Calculated properties

We ran r2SCAN+rVV10 on the reaction Si-H* + HfCp(NMe2)3 → Si-Hf(C5H5)(NMe2)2* + HNMe2 (HfCp(NMe2)3 = (cyclopentadienyl)tris(dimethylamido)hafnium) on Si(100)-2×1:H, with a single H on every dimer atom (1.18 nm² supercell) and found that its H-N distance at the transition state (a bond that the reaction forms) is 1.33 Å, its Hf-Si distance at the transition state (a bond that the reaction forms) is 4.51 Å, its Si-H distance at the transition state (a bond that the reaction breaks) is 1.83 Å, its Hf-N distance at the transition state (a bond that the reaction breaks) is 2.17 Å, its lower bound on the transition state's imaginary frequency is 953 cm-1 and its zero-point correction to the transition-state energy (relative to the separated reactants) is 0.01 eV.